According to hybrid DFT (HSE06), BiFeO3 [No. 160] has a calculated bandgap of 3.62 eV.
According to hybrid DFT (HSE06), Rb4OsN3 [P-1] has a calculated bandgap of 1.12 eV.
At the hybrid DFT (HSE06) level, TlAuBr6 [No. 2] shows a calculated bandgap of 2.00 eV.
At the DFT (r2SCAN) level, BaSr2Zn9 [No. 166] shows a calculated bandgap of 0.00 eV.
At the hybrid DFT (HSE06) level, CsPmSiO4 [P21/m] (remark: 4f levels left out) shows a calculated bandgap of 6.24 eV.
According to hybrid DFT (HSE06), FeTa2F12 [No. 2] has a calculated bandgap of 3.77 eV.
At the hybrid DFT (HSE06) level, CdMn(CO3)2 [No. 148] shows a calculated bandgap of 4.50 eV.
According to DFT (r2SCAN), Pd3Sb [No. 59] has a calculated bandgap of 0.00 eV.